DFT results

Task: estimate the DFT (r2SCAN) result for Ba$_{8}$Pd$_{15}$B [No. 160].
Answer: V/N 22.1 A^3/atom

Task: estimate the DFT (r2SCAN) result for Ti$_{2}$TaB$_{4}$ [No. 44].
Answer: V/N 9.9 A^3/atom